Computed values

formula  symmetry  system  method  remark  defect formation energy [eV]
WMoO6  Pm, No. 6  neutral oxygen-site vacancy (site 6 of 6), 32-atom cell, from the pure elements  r2SCAN+rVV10  doubtful: it includes the strain energy of another functional's geometry  3.91
Ru5CuAl6  Cmmm, No. 65  neutral ruthenium-site vacancy (site 2 of 3), 24-atom cell, from the pure elements  WC  doubtful: it includes the strain energy of another functional's geometry  1.33
MgCd2ZnSe4  I-4, No. 82  neutral cadmium-site vacancy (site 2 of 2), 32-atom cell, from the pure elements  GGA-PBE  -  3.43
Sn2GeSi  P3m1  neutral Si-on-Sn antisite (next to 3 Ge and 1 Si), 32-atom cell, from the pure elements  TPSS  doubtful: it includes the strain energy of another functional's geometry  0.04
Ta3SbO10  Pm, No. 6  neutral oxygen-site vacancy (site 6 of 10), 28-atom cell, from the pure elements  AM05  doubtful: it includes the strain energy of another functional's geometry  3.41
CuAu-ordered GaAlN2  -  neutral lithium interstitial, 32-atom cell, from the pure elements  GGA-PBE  doubtful: it includes the strain energy of another functional's geometry  2.62
4H-ZnS  P63mc  neutral S vacancy (site 2 of 2), 32-atom cell, Zn-rich  SevenNet-l3i5 (machine-learned potential)  -  2.22
Ta2NbWC4  P3m1, No. 156  neutral antisite niobium on the tantalum sublattice (site 1 of 2), 32-atom cell, from the pure elements  MACE-MPA-0 (machine-learned potential)  -  0.24
BiSbTe3  -  neutral antisite antimony on the tellurium sublattice (next to 4 Bi and 2 Sb) in a sheet, 20-atom cell, from the pure elements  GGA-PBEsol  -  1.19
perovskite BaZrS3  Pnma  neutral Ba vacancy, 40-atom cell, from the pure elements  vdW-DF-C09  doubtful: it includes the strain energy of another functional's geometry  7.56
Ge3Si3N8  Pm  neutral N vacancy (site 6 of 8), 28-atom cell, from the pure elements  GGA-PBEsol  doubtful  4.46
2H-WTe2  -  neutral copper interstitial, 24-atom cell, Te-rich  PET-OMat-S (machine-learned potential)  doubtful: it includes the strain energy of another functional's geometry  1.74
InAlO3  C2/m, No. 12  neutral aluminum-site vacancy, 30-atom cell, from the pure elements  GGA-PBE  -  12.02
BaTiO3  Pm  neutral Li interstitial, 30-atom cell, from the pure elements  LDA  doubtful: it includes the strain energy of another functional's geometry  0.34
WSe2  -  neutral selenium-site vacancy in a sheet, 36-atom cell, W-rich  WC  doubtful: it includes the strain energy of another functional's geometry  1.96
rhombohedral Sb2Te3  R-3m  neutral Te vacancy (6-fold site), 35-atom cell, Sb-rich  r2SCAN+D3(BJ)  -  1.79